Crystal; Symmetry; Theory; Surface energy per unit area [J/m2]
cubic Ir2Si (110); Fm-3m; GGA-PBE; 2.0
tetragonal Cs4LiO4Si (100); P-4; GGA-PBE; 0.0